When a complex of substitutional O on the N site and substitutional Fe on the Ga site in wurtzite GaN (P6_3mc) (charge +1, spin 5/2, about Cs symmetry, nucleus: Ga with 4 N at 1.94 to 1.95 Å, 3.2 Å from the atom with the most spin) is calculated with r2SCAN on HSE06 geometries, the e²qQ/h for ⁶⁹Ga is -3.75 MHz and the local spin population from Voronoi analysis is 0.013 electrons.